DFT results

Formula & Space group & System & Functional & Result \\
\hline
LaYCS & R3m & (11-20) surface & DFT (r2SCAN) & surface formation energy 1.29 J/m^2 \\
Zr4Al2C5 & P-3m1 & - & DFT (r2SCAN) & mass density 5.75 g/cc; E$_{hull}$ (compound itself excluded from the hull) 64 meV/atom; cohesive energy per atom 6.93 eV per atom; electronic density of states at the Fermi level N(E$_{F}$) 0.29 per eV per atom \\